- sinoite (Si<sub>2</sub>N<sub>2</sub>O): WC hole effective mass (harmonic mean over directions) 2.071 m_0
- Hf<sub>3</sub>WSe<sub>2</sub>Te<sub>6</sub> [P3m1, #156], at the lattice parameters of WMo<sub>3</sub>Se<sub>2</sub>Te<sub>6</sub>: rev-vdW-DF2 density of states within about 0.4 eV of the Fermi energy 0.649 states/eV per atom
- SnSiO4 [Cmmm], +1.5% shear strain between [010] and [100]: MACE-MPA-0 (machine-learned potential) E<sub>strained</sub> − E<sub>unstrained</sub> 0.518 meV/atom, shear stress 1.086 GPa
- Ti<sub>6</sub>ZrN<sub>7</sub> [C2/m, #12]: SevenNet-l3i5 (machine-learned potential) bulk modulus B<sub>0</sub> 283 GPa